First-principles data

With PBEsol, we obtain for a Ge substitutional on Al (Ge<sub>Al</sub>) (site 3 of 5) in Al<sub>5</sub>GaN<sub>6</sub> (space group P3m1, No. 156) (substitution level 1/20) a substitution energy of 4.5 eV.

Calculations on a Ta substitutional on Ti (Ta<sub>Ti</sub>) in antiferrodistortive O<sub>3</sub>SrTi (substitution level 1/8) with WC yield a substitution energy of 0.7 eV.

Calculations on a Bi substitutional on Te (Bi<sub>Te</sub>) (3-fold site) in rhombohedral Sb<sub>2</sub>Te<sub>3</sub> (substitution level 1/21) with LDA (remark: doubtful: it includes the strain energy of another functional's geometry) yield a substitution energy of 0.3 eV.

Calculations on a Ge substitutional on In (Ge<sub>In</sub>) in Al<sub>2</sub>InN<sub>5</sub>Sc<sub>2</sub> (space group R3m, No. 160) (substitution level 1/4) with PBE (remark: doubtful: it includes the strain energy of another functional's geometry) yield a substitution energy of 0.6 eV.